First-principles data

Compound & Case & Functional & d$_{min}$(Mn-Ir) [angstrom] & Bader charge q$_B$ of the Mn impurity [e] & Additional expansion perpendicular to the boundary plane vs. the clean boundary [angstrom] & Mn solute magnetic moment [μ_B] \\
\hline
manganese at the Σ3 (111) coherent twin boundary with a [1$\bar{1}$0] tilt axis in fcc iridium & occupying Ir lattice sites, 3.12 solutes per nm² & r2SCAN meta-GGA & 2.70 & 1.00 & -0.02 & 3.50 \\